DFT results

hydroxylated monoclinic HfO2(-111), with 2.3 terminal OH and 2.3 bridging OH per nm², surface Hf atom (bonded to 6 O, and to Cl of the adsorbate; 1.5 Å below the adsorbate-free surface's top heavy atom; one of 2 alike) beside reacted SiMe2Cl2 (split into C2H6ClSi (on Hf and O) and Cl (on Hf)), coverage 0.76 per nm²; PBEsol ΔSCF on r2SCAN+rVV10 geometries (remark: its lab check passed, but had no case like this; its calibration, in a metal, may not carry over; other products may be lower; less sure for a transition metal in a compound); Hf 4f7/2 binding energy (referenced to the vacuum level of the adsorbate-free surface, calibrated to one measured line): 21.05 eV